According to r²SCAN, Mo on the vanadium site in tetragonal VZrF6 [I4/mmm] (substitution level 1/4) (remark: doubtful: it includes the strain energy of another functional's geometry) has a substitution energy of 4.74 eV.
According to PBE, orthorhombic Zn4AgNi3(010) surface [Cmmm] (12.0-Å-thick slab) (remark: doubtful: it includes the strain energy of another functional's geometry) has a surface energy of 1.62 J/m².
At the r2SCAN+rVV10 level, a sheet of CdHgBr4 [C2/m] (2 layers) shows a calculated smallest direct gap of 2.429 eV.
According to r²SCAN, the (110) surface of zinc-blende InSb [F-43m] (11.5 Å film) has an ionization energy of 4.74 eV. Experiment gives it an ionisation energy of 4.77 eV (single crystal, (110) face, 300 K, p-type, 5e14 cm-3, photoelectric emission).
According to r²SCAN, orthorhombic Al3Mg5 [Amm2] has a density of states within about 0.4 eV of the Fermi level of 0.407 states/eV per atom.
At the PBE level, InGaZnO4 [Imma] shows a calculated band gap of 1.47 eV. When InGaZnO4 (R-3m) is measured, the band gap is 3.5 eV (single crystal).
At the r2SCAN+D3(BJ) level, As on the Te site (site 1 of 4) in trigonal WSTe [P3m1] (substitution level 1/12) shows a lattice constant a of 3.323 Å, a lattice constant c of 26.50 Å, a mean distance from the doped site to its 3 nearest neighbours of 2.550 Å and a change in volume per atom of -1.370 %.
According to PBE, the (001) surface of CoCu [Pmmn] (5.0 Å film) has a density of states within about 0.2 eV of the Fermi level of 1.045 states/eV per atom, a spin polarisation near the Fermi level of -59.64 % and a largest spin moment on one atom of 1.546 μB.
At the PBEsol level, a (010) surface slab of Mo2W (roughly 9 Å in thickness, a {110} face of the cubic parent, outermost molybdenum substituted with ruthenium) shows a calculated band gap of 0.00 eV.
At the PET-OMat-S+D3(BJ) (machine-learned potential) level, a neutral Se vacancy (next to 3 Sn) in SnPtS2Se2 [P3m1] (24-atom cell, from the pure elements) shows a formation energy of 1.44 eV.
According to PBE, rhombohedral GaP(0001) surface [R-3m] (18.9-Å-thick slab) (remark: doubtful: it includes the strain energy of another functional's geometry) has a surface energy of 1.54 J/m². Experiment gives GaP (zinc-blende, F-43m) a surface energy of 1.9 J/m² ((110) face).
At the HSE06 level, B3 AlSb shows a calculated smallest direct gap of 2.097 eV. Experimentally, it has a smallest direct gap of 2.22 eV (zincblende, 298 K, electroreflectance).